[HSE06+D3] C2ZnN2 (I-42d, #122): calculated band gap Eg = 7.25 eV
[PET-OMat-S (machine-learned potential)] SrMgHg2In2 (P-3m1, #164): enthalpy of formation = -0.30 eV atom⁻¹
[r2SCAN] AgAlSiTe2Se2 (P1, #1): volume = 28.5 Å^3/atom
[r2SCAN] TaPCl (Cm, #8), under biaxial strain of -1% in the (001) plane: electronic DOS in a window of about ±0.2 eV centered on the Fermi energy = 0.292 states/eV per atom
[LDA] RbGeCl3 (rubidium germanium chloride) (Cmcm, #63) (remark: doubtful: it includes the strain energy of another functional's geometry): enthalpy of formation = -1.44 eV atom⁻¹
[SevenNet-l3i5 (machine-learned potential)] Zr3VSi4C8 (P1, #1): incompressibility = 192 GPa
[r2SCAN] AuCuO (P21/m, #11), under biaxial strain of -1% in the (100) plane: calculated minimum direct energy gap = 0.336 eV
[PET-OMAD-S (machine-learned potential)] CaIn2PbCl6 (R3, #146): incompressibility = 20 GPa